First-principles data

| Crystal | Space group | Case | Theory | Calculated bandgap [eV] | measured |
|---|---|---|---|---|---|
| FeGeO$_{6}$H$_{6}$ | P1 | - | B3LYP | 3.50 | - |
| orthorhombic tantalum(V) nitride | - | on the r2SCAN structure | G₀W₀@PBE | 2.05 | - |
| bixbyite indium sesquioxide | Ia$\bar{3}$ | - | revTPSS | 1.08 | band gap = 2.8 eV (cubic, direct) |
| SiP2O7 | Pa-3 | - | PBE | 5.44 | - |